formula; space group; case; theory; remark; result
Zr(NMe2)4 adsorbed on fluorinated anatase TiO2(101), with 5.2 terminal F and 5.2 bridging F per nm²; -; coverage 0.86 per nm², reacted: ZrC8H24N4F (with F from the surface, on F and Ti); HSE06-D3//r2SCAN+rVV10; "not checked against measurements; other products may be lower"; reactive adsorption energy from the gas (negative if exothermic) -1.83 eV
theta-Al2O3; C2/m; N on O's site next to a vacancy of Al, charge -2, spin 1, on the Al site with 4 O at a mean 1.77 Å and the O site with 3 Al at a mean 1.83 Å, about Cs symmetry, nucleus: Al with 5 O at 1.84 to 2.09 Å and 1 N at 1.93 Å, 1.93 Å from the atom with the most spin, mean of 2 alike; hybrid DFT (HSE06); the isotropic part lacks core polarization; "principal ²⁷Al hyperfine coupling of smallest magnitude -5.60 MHz; intermediate-magnitude principal value of the ²⁷Al hyperfine tensor -13.3 MHz; largest-magnitude principal value of the ²⁷Al hyperfine tensor -13.8 MHz"